DFT results

Crystal & Symmetry & Functional & Remark & top zone-centre optical mode [cm^-1] \\
\hline
Cr2SeTe & P-3m1 & PET-OMat-S (machine-learned potential) & without LO-TO splitting & 221 \\